formula	symmetry	system	method	remark	surface energy per unit area [J m⁻²]
TaNb₃C₂N₂	P6̄m2	(112̄0) slab, 7.5 Å thick layer	GGA-PBEsol	-	3.35
ScFeCo₂Sb₂	Pmn2₁	(1 0 0) slab, 8.3 Å thick layer	MACE-MPA-0 (machine-learned potential)	-	1.10
Ti₂MoCu	Fm3̄m	(1 1 0) slab, 6.5 Å thick layer	HSEsol	doubtful: it includes the strain energy of another functional's geometry	2.39
Ag2GeSbS4	Pmn21	(010) surface, 12.0 Å film	LDA	doubtful: it includes the strain energy of another functional's geometry	0.32
CdHg₃ZnTe₅	R3m	(112̄0) slab, 9.1 Å thick layer	PBEsol+D3(BJ)	doubtful: it includes the strain energy of another functional's geometry	0.41
Nb8Rh	I4/mmm	(110) surface, 6.8 Å film	r²SCAN	-	2.60
Mn₃Co₂	C2/c	(0 0 1) slab, 5.8 Å thick layer	GGA-PBEsol	doubtful	3.79
CdHgZnTe3	P3m1	(11-20) surface, 9.0 Å film	PET-OMAD-S (machine-learned potential)	-	0.21